{"compound": "orthorhombic germanium(II) selenide", "system": "Ce incorporated on the Ge sublattice", "method": "DD-RSH-CAM", "remark": "a further charge may be stable; not checked against measurements", "most positive thermodynamically stable charge state [e]": 1, "lowest stable defect charge state [e]": 0.00}
{"compound": "F2 adsorbed on an amorphous HfO2 surface carrying 6.7 F per nm²", "system": "non-dissociative adsorption, θ = 0.84 nm⁻²", "method": "HSE06-D3//r2SCAN+rVV10", "remark": "not checked against measurements; partly dissociated, with a bond stretched by over 18%; one small patch, and a learned potential made the glass; the surface is metastable, as it has a lower form; at best metastable, as a reacted form is lower in r2SCAN+rVV10", "adsorption energy (negative if bound) [eV]": 0.21}
{"compound": "a shorted capacitor of polar (Pca21) Hf0.5Zr0.5O2 (001) between N-ended TiN(111) electrodes", "system": "8 cation planes thick, ordered alloy, rock-salt TiN strained to fit the film, abrupt single-domain model, polarization counted from cubic fluorite, with 1/2 O added for each outermost cation at its top interface, polarized toward the top interface", "method": "PBEsol on r2SCAN+rVV10 geometries", "remark": "not checked against measurements; an electrode reconstructed; an electrode reconstructed in the reference capacitor", "change in electron barrier height at the top interface relative to the stoichiometric interface [eV]": -1.48}
{"compound": "a Ga vacancy near the interface of Si3N4 on the polar faces of Al0.25Ga0.75N", "system": "5.8 Å into the Al0.25Ga0.75N from interface 1, the metal face, (0001), of Al0.25Ga0.75N against Si3N4, at a site bonded to 4 N", "method": "DFT-HSE06", "remark": "one site in one model; the defect moves or rebonds away from this site", "total spin magnetisation in charge state +2 [μB]": 1, "shortest N-N distance across the vacancy in charge state +2 [Å]": 1.43, "highest Hirshfeld atomic spin density, on N, q = +2 [μB]": 0.59}
{"compound": "α-cristobalite SiO2 (101), 4.9 OCH3 nm⁻²", "system": "one impact of a neutral 25 eV Ar atom, θi = 0°, impact parameters 2.00 Å to H (1.9 Å above the top) and 1.51 Å to H (0.6 Å above the top), T = 0 K, depth zero at the host's topmost atom and positive inward", "method": "r2SCAN molecular dynamics", "remark": "the total energy wasn't well conserved; one trajectory, not a mean", "increase in potential energy at t = 37.5 fs [eV]": 2.92, "increase in potential energy at t = 44 fs [eV]": 2.85, "increase in potential energy at t = 66.1 fs [eV]": 6.99, "increase in potential energy at t = 93 fs [eV]": 10.66, "increase in potential energy at t = 103.2 fs [eV]": 12.77, "increase in potential energy at t = 171.6 fs [eV]": 8.77}
{"compound": "gas-phase reaction WCl5 + H2O2 → W(OOH)Cl4 + HCl", "method": "transition-state theory with Eckart tunneling on PBE0-D3(BJ)//ωB97X-D3(BJ)", "remark": "the same calculation in ωB97M-V missed its lab check on rates; strong spin-orbit coupling is left out", "log10 of the bimolecular rate constant in cm³/(molecule·s) at 100 °C (high-pressure limit)": -15.3, "log10 of the bimolecular rate constant in cm³/(molecule·s) at 200 °C (high-pressure limit)": -15.0, "log10 of the bimolecular rate constant in cm³/(molecule·s) at 300 °C (high-pressure limit)": -14.8, "log10 of the bimolecular rate constant in cm³/(molecule·s) at 400 °C (high-pressure limit)": -14.6}
{"compound": "HfZrO4", "space_group": "Pc", "system": "La on Zr's site next to a vacancy of O, on the O site with 1 Hf + 2 Zr neighbours at a mean 2.11 Å, net spin 0 μB at charge +1 and 1 μB at charge 0", "method": "HSE06 + one-dimensional multiphonon theory", "remark": "from an extrapolated curve; near or past the s-wave limit, so it only shows fast capture; such values missed their lab check badly, and real capture can be far faster", "direct multiphonon-emission cross section for conduction-band electron capture at room temperature, q = +1 [cm²]": 1.3e-14, "direct multiphonon-emission cross section for conduction-band electron capture at 150 K, q = +1 [cm²]": 1.5e-14, "direct multiphonon-emission cross section for conduction-band electron capture at 450 K, q = +1 [cm²]": 1.2e-14, "direct multiphonon rate coefficient for electron capture at room temperature into the defect with initial charge q = +1 [cm³/s]": 1.1e-07, "apparent activation energy for thermally activated electron capture, from σn(T) near 300 K, capture at charge +1 [eV]": 0.00}
{"compound": "dinickel silicide (Ni2Si)", "space_group": "Pnma", "system": "unsupported Ø 0.81 nm nanowire with [010] axial orientation, made, 18 atoms per unit cell, composition Ni12Si6", "method": "PBEsol on rescaled r2SCAN geometries", "remark": "this method missed its lab check on elements' work functions; partly reconstructed from the ideal cut", "work function [eV]": 4.62}
{"compound": "Co(0001) with 4.8 Cl per nm² on its terrace", "system": "etch step *CoCl + *Cl → CoCl2(g) (the Co is an adatom, and takes Cl from the terrace), 0.84 nm² cell", "method": "transition-state theory on RPBE//r2SCAN+rVV10", "remark": "not checked against measurements; a lower path may exist; the products lie above the transition state; the saddle may be that of another motion; this method's largest rise lies between other states", "log10 of the rate constant of the barrier-crossing step at 25 °C, with k in s⁻¹": 10.2, "log10 of the rate constant of the barrier-crossing step at 250 °C, with k in s⁻¹": 11.3, "log10 of the rate constant of the barrier-crossing step at 600 °C, with k in s⁻¹": 11.9}
{"compound": "IGZO (InGaZnO4)", "space_group": "P2/m", "system": "Sn replacing Ga neighboring a vacant Ga site (SnGa–VGa), cation-ordered structure, total magnetic moment 1 μB for q = -1 and 0 μB for q = -2", "method": "HSE06 + one-dimensional multiphonon theory", "remark": "one charge is never the lowest (negative U); the carrier changes its orbital on the way; from an extrapolated curve; near or past the s-wave limit, so it only shows fast capture; such values missed their lab check badly, and real capture can be far faster", "σp(T = 300 K) for direct multiphonon capture of a hole at a defect of charge -2 [cm²]": 5.9e-14, "σp(T = 150 K) for direct multiphonon capture of a hole at a defect of charge -2 [cm²]": 7.1e-14, "σp(T = 450 K) for direct multiphonon capture of a hole at a defect of charge -2 [cm²]": 6e-14, "hole capture coefficient Cp at room temperature by direct multiphonon capture, initial charge state -2 [cm³/s]": 4.8e-07, "local Arrhenius activation energy of the cross-section for capturing a hole at charge -2, near 300 K [eV]": 0.00}
{"compound": "reaction Rh(acac)(CO)2* + O* → Rh(acac)(CO)* + CO2* on Rh(211) precovered with 7.9 O per nm²", "system": "1.78 nm² cell, acac: acetylacetonate", "method": "harmonic transition-state theory on optB88-vdW//rev-vdW-DF2", "remark": "the same calculation in rev-vdW-DF2 missed its lab check on clean surfaces' barriers; the surface itself rearranges; the layer rearranges into a higher form than its reference, and a lower one may exist; the barrier may be too high, as the path starts above the reactants' lowest state; the barrier may be too low, as DFT didn't follow the whole path; DFT didn't follow the whole path; may be too fast, as any rise to the separated fragments isn't counted", "log10(kf/s⁻¹) at 200 °C, per site at unit coverages": -14.1, "log10(kf/s⁻¹) at 300 °C, per site at unit coverages": -9.5, "log10(kf/s⁻¹) at 400 °C, per site at unit coverages": -6.2}
{"compound": "h-BN", "space_group": "P63/mmc", "system": "Mg on B's site next to interstitial H, at the measured lattice, charge +1, spin 1/2, about C1 symmetry, nucleus: N with 3 B at 1.44 to 1.45 Å, 2.42 Å from the atom with the most spin", "method": "DFT-HSE06", "PAW-sphere p spin population of the atom [electrons]": 0.031}
{"compound": "B-Nb2O5", "space_group": "C2/c", "system": "Se on O's site, on the 8f site with 2 Nb neighbours at a mean 1.94 Å", "method": "DFT-HSE06", "d_min(Se–Nb), q = 0 [Å]": 2.28, "selenium displacement from the lattice site in the 0 charge state [Å]": 0.57}
{"compound": "the reaction RuF5* → RuF4* + F* on Ru/Si-terminated CsCl-type RuSi(110) precovered with 10.3 F per nm²", "system": "0.97 nm² cell", "method": "optB88-vdW//rev-vdW-DF2", "remark": "the same calculation in rev-vdW-DF2 missed its lab check on clean surfaces' barriers; the layer has a lower arrangement that the search missed; the surface itself rearranges; counts from the reactant's rearranged layer; the top may be too high, as its layer is in a higher form than the reactant's; the search may have missed a lower arrangement of the layer; may include a further rebuilding of the surface; the layer is metastable; any barrier to entering the layer is left out; no saddle was found on the path", "energy of the highest point on the proposed path relative to the gas-phase reactant [eV]": -3.77}
{"compound": "titanium nitride (TiN)", "space_group": "Fm-3m", "system": "cleavage along a (100) plane doped with Si at N sites, Si coverage 2.79 nm⁻², i.e. 1 per 4 surface primitive cells, neutral supercell, cut at a 2.12 Å interplanar spacing, both faces Ti/N-terminated, pre-cleavage state with Si embedded in the bulk", "method": "DFT-r2SCAN", "QTAIM atomic charge q(Si) [e]": -1.12, "shortest Si-Ti interatomic distance [Å]": 2.248, "out-of-plane expansion at the sheet [Å]": 0.20}
{"compound": "amorphous mixed oxide of indium, gallium and zinc in the atomic proportions 1:4:1", "system": "O atom (bonded to 3 Ga and 1 Zn; 2.42 Å from the defect) at interstitial H (charge -1; as H on metal; nearest metals Ga at 1.6 Å, Ga at 1.6 Å, Ga at 2.5 Å, Ga at 3.1 Å and Ga at 3.3 Å)", "method": "DFT-r2SCAN", "remark": "such values missed their lab check; a learned potential made the glass; usually not the lowest form at this charge; includes a lasting rearrangement of the glass; the sign means little, as η is near 1", "C_Q(¹⁷O) [MHz]": -2.25, "ηQ": 0.96}
{"compound": "C2H5(ads) → CH3(ads) + CH2(ads) on Al/Cu-terminated θ CuAl2(101)", "method": "harmonic transition-state theory on r2SCAN+rVV10//rev-vdW-DF2", "remark": "the same calculation in rev-vdW-DF2 missed its lab check on barriers", "log10 k_fwd (s⁻¹) at 200 °C": -7.9, "log10 k_fwd (s⁻¹) at 300 °C": -4.2, "log10 k_fwd (s⁻¹) at 400 °C": -1.6, "log10 kb (s⁻¹ per site, unit coverages) at 300 °C": -2.7}
{"compound": "the reaction CH3CH2OH* → CH3CHOH* + H* on Mo(110) precovered with 2.7 CH2CHCH2 per nm²", "system": "1.12 nm² cell", "method": "RPBE//rev-vdW-DF2", "remark": "the reactant is unbound in this method, so this means little", "activation barrier relative to the adsorbed reactant [eV]": 0.84}
{"compound": "oxidative addition RhCl(CO)(g) + HF(g) → RhHClF(CO)(g)", "method": "ωB97X-D3(BJ)", "F···H separation in the product after cleavage of this bond [Å]": 2.57, "Mayer bond order between the formerly bonded F and H atoms in the product": 0.00, "newly formed Rh–F bond distance in the product [Å]": 1.92, "Mayer bond order of the new Rh-F bond in the product": 0.69, "newly formed Rh–H bond distance in the product [Å]": 1.49, "Mayer bond order of the new Rh-H bond in the product": 0.91}
{"compound": "adsorbate-free rutile-type SnO2(110)", "system": "ordered monolayer of the carboxylic acid C9H18O2 (R-COOH → RCOO* + H*, R = octyl, H* on a surface anion), grafting density 3.11 molecules/nm², 2 per simulation cell", "method": "BEEF-vdW on rev-vdW-DF2 geometries", "remark": "not checked against measurements; sensitive to the slab's thickness", "ΔE_rxn per molecule (vs uncoated surface + gas, negative if favourable) [eV]": -2.57}
{"compound": "amorphous InGaZnO4 capped with amorphous HfO2", "system": "O atom (bonded to 3 Hf at 2.10 to 2.13 Å; 4.4 Å from the defect's centre; 4.4 Å into the amorphous HfO2 from the interface) at interstitial O (charge -2; 5.8 Å into the amorphous HfO2 from the interface) in a stack", "method": "r2SCAN ΔSCF on HSE06 geometries", "remark": "atoms' shifts narrowly missed their lab check; one small model of the interface; includes a wider rearrangement of the stack; atoms move off their sites", "defect-induced shift in the O 1s binding energy of the same atom [eV]": 0.48}
{"compound": "the aqueous cleavage of the Al-P bond of Al(OH)2(H2O)-PH2 (a cluster model of AlP) by OH⁻", "system": "3 further explicit waters, etchant at 1 mol/L, hydrolysis", "method": "ωB97M-V/C-PCM//B3LYP-D4", "remark": "this method missed its lab check; in ωB97M-V/SMD it lies below a neighboring minimum, so is no barrier from that side; includes the metal's uptake of water; the metal may hold too few waters", "Gibbs energy ΔG of transition state 2 (transfer of hydrogen) relative to the infinitely separated reactants at 25 °C [kJ mol⁻¹]": -81.1}
{"compound": "2H-tungsten diselenide", "space_group": "P63/mmc", "system": "vacant W site neighboring an interstitial H atom (Va_{W}–H_{i}), 2H polytype, at the measured lattice, charge -2, Cs but nearly C2v symmetry", "method": "RPBE", "average H–W bond length over 2 bonds to the defect H [Å]": 1.877}
{"compound": "Si3N4/GaN structure with polar interfaces", "system": "N atom (bonded to 3 Si at 1.71 to 1.80 Å; 0.0 Å from the defect's centre; 3.2 Å into the amorphous Si3N4 from the interface at the Ga face (0001) of GaN) at an N dangling bond (backed by two Si) (charge -1; 3.2 Å into the amorphous Si3N4 from the interface at the Ga face (0001) of GaN) in a stack", "method": "PBEsol ΔSCF on HSE06 geometries", "remark": "atoms' shifts narrowly missed their lab check; one small model of the interface; the defect has rebonded away from its first site", "defect-induced shift in the N 1s binding energy of the same atom [eV]": -0.88, "N 1s binding-energy shift excluding final-state screening, vs. the same atom with no defect [eV]": -0.55, "core-hole screening contribution to the N 1s shift with respect to the same atom in the absence of the defect [eV]": -0.33}
{"compound": "clean Cu(111) surface after addition of 6.1 O/nm²", "system": "recoil ejection of Cu from the surface, Cu kicked along the outward surface normal with 7.139 eV, bonded by 9 Cu-Cu and 1 Cu-O bonds, 1.13 Å beneath the topmost atom, 0.66 nm² supercell, T = 0 K, single trajectory", "method": "r2SCAN molecular dynamics", "increase in potential energy at t = 12.89 fs [eV]": 0.55, "increase in potential energy at t = 23.27 fs [eV]": 0.73, "increase in potential energy at t = 36.31 fs [eV]": 1.72, "increase in potential energy at t = 47.91 fs [eV]": 2.54, "increase in potential energy at t = 63.17 fs [eV]": 3.26, "increase in potential energy at t = 80.34 fs [eV]": 3.79}
{"compound": "outward B diffusion at W(100)", "system": "1.2 B atoms/nm², from the lowest-energy site at a depth of 2.15–4.3 Å to the lowest-energy site within 2.15 Å below the surface", "method": "RPBE on rescaled rev-vdW-DF2 geometries", "remark": "not checked against measurements; a lower route may have been missed", "zero-point-exclusive overall barrier height [eV]": 1.80}
{"compound": "amorphous In-Ga oxide (In:Ga = 1:5)", "system": "O atom (bonded to 1 In and 2 Ga; 2.55 Å from the defect) at an O vacancy (charge +2; the missing O was bonded to 3 Ga; nearest metals Ga at 1.9 Å, Ga at 2.2 Å, Ga at 2.8 Å, Ga at 3.0 Å and Ga at 3.3 Å)", "method": "LAK on r2SCAN geometries", "remark": "such values missed their lab check; a learned potential made the glass; includes a lasting rearrangement of the glass", "C_Q(¹⁷O) [MHz]": 3.30}
{"compound": "Ru(C6H6)(chd) adsorbed on Ru(0001) precovered with 7.5 CO per nm²", "system": "1.59 nm² cell, chd: 1,3-cyclohexadiene", "method": "RPBE//rev-vdW-DF2", "remark": "the same calculation in rev-vdW-DF2 missed its lab check on clean surfaces", "adsorption energy E_ads (negative = bound) [eV]": 1.35, "change in E_ads with respect to the pristine surface (positive = less strongly bound) [eV]": 1.15}
{"compound": "zirconium silicate (ZrSiO4)", "space_group": "I41/amd", "system": "W replacing Si (WSi)", "method": "DFT-HSE06", "emission FWHM at room temperature for hole capture in charge state +1 [eV]": 0.79}
{"compound": "first TS on the Si–O cleavage pathway for F⁻ attack on the SiO2 model cluster Si(OSiH3)F2-OSiH3 in aqueous solution", "system": "6 further explicit waters, etchant at 1 mol/L, associative path; at this point: Si-F forms", "method": "B3LYP-D4/C-PCM", "length of the Si–O bond to the leaving group [Å]": 1.610, "imaginary frequency (absolute value) [cm^-1]": 143, "r(Si–F, forming) [Å]": 2.352, "forming bond–leaving group bond angle [deg]": 81}
{"compound": "NH2/NH-terminated β-Si3N4(0001) (6.0 and 6.0 nm⁻², respectively)", "system": "reaction N-H* + SiH2(NMe2)2 → N-SiH2(NMe2)* + HNMe2 (first ligand exchange), 1.50 nm² surface cell", "method": "r2SCAN+rVV10", "energy of the slab's highest occupied state with respect to vacuum after reaction and desorption of any gaseous byproduct [eV]": -4.49, "position of the reacted slab's lowest empty electronic state relative to E_vac after release of any product gas [eV]": -0.68, "reaction-induced change in the cell's outward surface dipole, with any gaseous byproduct removed, relative to the surface before the step [e Å]": -0.20}
{"compound": "bilayer of WSSe (Se-W-S from the bottom) on WSSe (S-W-Se from the bottom) with its upper layer shifted 1/6 of the cell's long diagonal from AbA AbA stacking", "system": "under a vertical pressure of 8 GPa, sites lettered from the bottom, anions in capitals, AbA BcB is at 1/3", "method": "r2SCAN+rVV10", "remark": "not checked against measurements", "ΔE (ΔH under pressure) vs. AbA BcB stacking [meV per unit cell]": 173.73, "vertical distance between the nearest atomic planes of adjacent layers [Å]": 3.079, "potential step ΔV (upper minus lower vacuum) [mV]": -22.3}